OFR2 gives CaCdAs (C2/m) (keeping the CaZnAs lattice) a calculated band gap of 0.67 eV.
optB88-vdW gives MgHfTiO5 (Cmc2_1) ((001) plane strained biaxially by +1.6%) a calculated band gap of 3.18 eV.
HSE06 gives NiCuGaAl (F-43m) a calculated band gap of 0.00 eV.
HSE03 predicts that fluorite CaF2 ((110) plane strained biaxially by -3%) has a calculated band gap of 9.17 eV. Experimentally, unstrained CaF2 (Fm-3m) has a band gap of 12.0 eV (298 K).
r2SCAN+D3(BJ) predicts that 3R-TaS2 (ε_[1-100] = +0.5%, uniaxial) has a calculated band gap of 0.00 eV.
mBEEF predicts that Pt3Te2 (R32) ((11-20) plane strained biaxially by -0.75%) has a calculated band gap of 0.00 eV.
HSE06 gives MgMnMo2O8 (P2) ((010) plane strained biaxially by +0.5%) a calculated band gap of 2.59 eV.
HSEsol predicts that Hg4SnTe4Se (Cm) has a calculated band gap of 0.75 eV.